| Compound | System | Method | Remark | BE(Sn 3d5/2) relative to E_vac of the surface prior to adsorption (single-line experimental calibration) [eV] |
|---|---|---|---|---|
| OH-terminated amorphous InGaZnO4 (6.9 OH nm⁻²) | Sn atom (in C2H7OSn; bonded to O and 2 C, and to O of the surface) of the adsorbed product of the step O-SnMe3* + H2O → O-SnMe2(OH)* + CH4 (earlier: SnMe4 binds at O-H and loses Me as CH4), surface coverage 0.86 nm⁻² | PBEsol ΔSCF on r2SCAN+rVV10 geometries | its lab check passed, but had no case like this; one small patch, and a learned potential made the glass; the surface is metastable, as it has a lower form; its calibration, in a metal, may not carry over; the product may have lower forms | 491.59 |